NiSb2F8·6H2O [P21/c, No. 14] | r²SCAN+U+rVV10 | magnitude of the Sb quadrupole coupling constant: 469 MHz | highest ν_NQR(Sb): 141 MHz